First-principles data

[an optimally tuned hybrid (PBE-based, with a spin-orbit correction)] Mg2OSe (Pmmn): calculated difference between the minimum direct gap and the fundamental gap with the optimally tuned hybrid functional = 0.03 eV
[PBEsol] MnB2 (P6/mmm): shear modulus = 181 GPa, elastic modulus (E) = 441 GPa
[r²SCAN+rVV10] MgAlSbTe (P3m1): E_f = -0.58 eV per atom
[HSE06] KHf2N3 (I4/mmm): calculated direct band gap = 2.51 eV, calculated E_g (with SOC) = 2.40 eV
[r2SCAN] BaRuO3 (P21/m): crystallographic density D_x = 6.48 g cm⁻³, decomposition energy ΔE_d (compound minus competing phases) = 16 meV atom⁻¹, atomization energy per atom = 5.40 eV per atom
[r2SCAN] CaAl2ThO6 (Pmn21): net spin moment = 0.00 μB per atom
[PBEsol] Hf9C6As4 (P-3m1): shear modulus = 106 GPa, elastic modulus (E) = 268 GPa
[r2SCAN] Ta2Mo2C3 (C2/m): elongation ratio of the Wulff shape = 1.05, flatness of the Wulff construction = 1.06, surface area fraction of the dominant form on the equilibrium crystal shape = 66 %, area-averaged γ of the equilibrium crystal shape (ECS) = 1.96 J m-2, energy of formation of a 5 nm nanocrystal = -0.198 eV per atom, Wulff crystal sphericity = 0.83